Formula	Space group	System	Functional	Atomic volume [Å^3/atom]
orthorhombic Cu2SiS3	No. 36	under uniaxial strain of +1% in the [100] direction	r²SCAN+rVV10	17.3